Computed values

According to LAK on r2SCAN geometries, wurtzite CdS (P63mc) with Cl on 1.39% of the S sites (2.8×10²⁰ cm⁻³) (periodic array of neutral dopants, at the undoped r2SCAN+rVV10 lattice, no spin-orbit coupling) (remark: not checked against measurements) has a doping-induced shift of the lowest sublevel of the split valence band edge of -0.249 eV, a spectral weight of the lowest sublevel of the split valence band edge of 9 %, a shift caused by doping in the second lowest of the levels split from the top of the valence band of 0.001 eV and a second-lowest-sublevel spectral weight of the split valence band edge Ev of 89 %.